* the gas-phase ligand exchange WO2Cl2 + BBr3 → WO2BrCl + BBr2Cl: ωB97X-D3(BJ) length of the first reactant's tungsten–chlorine bond undergoing reaction 2.25 Å, Mayer bond order of the reacting W-Cl bond in the first reactant 1.09, W Hirshfeld charge (first reactant) 0.78 e, separation between the B and Br atoms of the second reactant's reacting bond 1.89 Å, Mayer bond order of the reacting B-Br bond in the second reactant 1.38, Hirshfeld atomic charge q(B) in the second reactant 0.09 e
* protonolysis reaction W(OH)₃Cl₃(g) + H₂O(g) → W(OH)₄Cl₂(g) + HCl(g): ωB97X-D3(BJ) length of the first reactant's tungsten–chlorine bond undergoing reaction 2.36 Å, Mayer bond order of the reacting W-Cl bond in the first reactant 0.97, W Hirshfeld charge (first reactant) 0.75 e, separation between the H and O atoms of the second reactant's reacting bond 0.96 Å, Mayer bond order of the reacting H-O bond in the second reactant 1.00